Simulation summary

[r²SCAN] monoclinic HfO2 [#14], hydrogen-hydrogen pair (H(i)–H(i)), charge 0, C1 symmetry, local vibrational mode: the 3rd highest of 4, a rattling of H2 mixed with its rotation, which is far from harmonic: mode frequency (harmonic) = 1073 cm⁻¹
[r²SCAN] ZB GaAs, vacancy-nitrogen pair (V(As)–N(As)), charge -1, C1 symmetry, local vibrational mode: the 2nd highest of 3: mode frequency (harmonic) = 458 cm⁻¹, harmonic frequency calculated in the 64-atom host supercell with one k-point = 448 cm⁻¹, localised-mode wavenumber in the harmonic approximation for ¹⁵N rather than ¹⁴N on the defect's N site = 444 cm⁻¹